DFT results

Q: What does r2SCAN meta-GGA give for monoclinic La2AlN3 (C2/c, monoclinic)?
A: The mean atoms-in-molecules (AIM) basin volume for La is 19.2 Å3, the mean atoms-in-molecules (AIM) basin volume for Al is 3.8 Å3 and the mean atoms-in-molecules (AIM) basin volume for N is 16.6 Å3.

Q: What does r2SCAN meta-GGA give for monoclinic ordered Mg0.125Zn0.875O (Cm, monoclinic)?
A: The average Mg Bader charge is 1.74 e, the average Zn Bader charge is 1.28 e and the average O Bader charge is -1.34 e.